When the reaction [C11H19O2]* + Ru(tmm)(CO)3 → [C11H19O2]Ru(tmm)(CO)2* + CO (Ru(tmm)(CO)3 = tricarbonyl(trimethylenemethane)ruthenium) at a full inhibitor layer of 2,2,6,6-tetramethyl-3,5-heptanedione (enol) (bound by Hthd + OH* → C11H19O2* + H2O; 1.4 per nm²) on a-SiO<sub>2</sub> (4.1 OH/nm²) (1.45 nm² surface unit cell, gas-phase pressure of 10 Pa) is calculated with transition-state theory on rev-vdW-DF2//r2SCAN+rVV10 (remark: not checked against measurements; an unconfirmed saddle; one patch of a glass that a learned potential made; the reference layer relaxed to a lower form; the slab has a lower form; with estimated vibrations), the log10 of the net rate per site in s⁻¹ at 150 °C, ignoring competing reactions is -25.5, the log10 of the net rate per site in s⁻¹ at 250 °C, ignoring competing reactions is -21.0 and the log10 of the net rate per site in s⁻¹ at 350 °C, ignoring competing reactions is -17.9.